Within MACE-MPA-0 (machine-learned potential), the Ga(Sb) defect in half-Heusler NbCoSb (F-43m) (1 in every 8 substituted) is found to have a substitution energy of -0.32 eV.
Within r²SCAN+D3(BJ), Sb2Ge3O9 (P63/m) is found to have a hole effective mass (harmonic mean over directions) of 1.522 m₀.
The (11-20) surface of MnFePtNi (R3m) (8.0 Å film) was studied in PBEsol (remark: not the ground state), where its density of states within about 0.2 eV of the Fermi energy equals 1.113 states/eV per atom, its spin polarisation of the electronic states near the Fermi level equals -6.28 % and its largest atomic spin magnetic moment equals 3.861 Bohr magnetons.
The Te(P) defect in gallium phosphide (P3m1) (1 in every 18 substituted) was studied in MACE-MPA-0 (machine-learned potential), where its substitution energy equals 0.36 eV.
Within PBEsol, the Pb(Pt) defect in PtCu3 (Pm-3m) (12.5% Pb doping) is found to have a density of states within about 0.4 eV of the Fermi energy of 0.326 states/eV per atom.
Within r2SCAN, a (001)-oriented Ni2Cu3 surface (C2/m) (t_film = 11.8 Å) is found to have a surface energy σ of 2.55 J m-2.
Within PBE, KNaAu4 (P63mc) is found to have an atomic volume of 22.3 A^3/atom.
Within PBE+D4, the Mg(i)^{0} defect in magnesium sulfide (P63mc) (64 atoms per supercell) is found to have a total spin moment ms of the cell of 0.000 Bohr magnetons and a largest atomic spin magnetic moment of 0.000 Bohr magnetons.
Within MACE-MPA-0 (machine-learned potential), ordered MgSn0.5Ge0.5O3 (R3) is found to have an atomic volume of 10.7 A^3/atom.
Within PBEsol, Nb2VC3 (Immm) is found to have an average bond length from V to its 6 closest atoms of 2.146 Å.
Within PET-OMat-S (machine-learned potential), HfTiNb2Ge8 (C222) is found to have a formation enthalpy of -0.39 eV per atom.
The (11-20) surface of Ga3NAs2 (P3m1) (5.6 Å film) was studied in PBEsol, where its mean NN distance equals 2.177 Å, its distance between the top and bottom atomic planes of the slab equals 4.571 Å and its shortest nearest-neighbor distance equals 1.871 Å.
Within PBEsol, a (110)-oriented ordered Hf0.5Ti0.5Se2 surface (I41/amd) (t_film = 6.2 Å) is found to have a mean NN distance of 2.459 Å, a distance between the top and bottom atomic planes of the slab of 5.830 Å and a shortest nearest-neighbor distance of 2.414 Å.
ordered Ga1.5Al0.5ScP3 (P31m) was studied in MACE-MPA-0 (machine-learned potential), where its polycrystalline shear modulus in the Voigt-Reuss-Hill approximation equals 24.98 GPa, its Young's modulus E in the Hill approximation equals 66.99 GPa, its C11 equals 103.2 GPa, its C12 equals 46.44 GPa, its C13 equals 56.22 GPa and its C33 equals 108.4 GPa.
a (11-20)-oriented GaBAsSb surface (R3m) (t_film = 7.7 Å) was studied in PBEsol, where its theoretical bandgap equals 0.55 eV.
A thin (11-20)-oriented layer of ScBC (with a thickness of about 7 Å) was studied in PBEsol, where its unit-cell edge length a equals 5.022 Å, its unit-cell edge length b equals 7.188 Å, its mean NN distance equals 1.886 Å and its z_max − z_min of the atomic positions equals 6.263 Å.
The V(Se)^{0} defect (site 2 of 4) in NbW3Se8 (Pmm2) (24 atoms per supercell) was studied in LAK, where its density of states within about 0.4 eV of the Fermi energy equals 0.166 states/eV per atom.
Co3Ag3Sn2 (Pmm2) was studied in PET-OMat-S (machine-learned potential), where its bulk modulus K equals 85 GPa.
Within r2SCAN, a (110)-oriented vacancy-ordered double perovskite cesium hexabromoplatinate surface (t_film = 15.6 Å) is found to have an ionization potential (IP) of 6.64 eV.
Within LDA, a 2D sheet of TiSnS4 (C2/m) (number of layers: 1) is found to have a work function φ of 6.48 eV.
Within r²SCAN0, the Cu(Mn) defect in Cs2MnTe2 (C2/c) (1 in every 6 substituted) is found to have a theoretical widest gap in the density of states around EF of 2.066 eV, a theoretical electronic gap between occupied and empty levels of 1.570 eV, a total spin moment ms of the cell of 4 Bohr magnetons and a largest atomic spin magnetic moment of 4.502 Bohr magnetons.
A 2D sheet of ordered Hf0.75Zr0.25S0.25Se1.75 (Cm) (number of layers: 1) was studied in PBE+D3(BJ), where its ionization potential (IP) equals 5.55 eV.
Within PBEsol, a thin (0001)-oriented layer of CoNi2 (thickness ≈ 12 Å, indexed as {111} in the underlying cubic cell, Ru substituted for the outermost Ni) is found to have a magnetization M of 0.63 μB/atom.
Within r2SCAN, a thin (110)-oriented layer of Hf2PtCu (roughly 9 Å in thickness, outermost Cu sites occupied by Zn) is found to have a work function φ of 4.25 eV.